Computed values

Formula	Symmetry	System	Method	me* [mₑ]
AlBN2	Pmm2	-	r2SCAN+rVV10	0.47
InScY6N8	R-3m	-	PBE	0.29
Pb2HfSnO6	I4mm	at 4 GPa	PBEsol	0.31
CaY2Se4	Fd-3m	-	PBE	0.51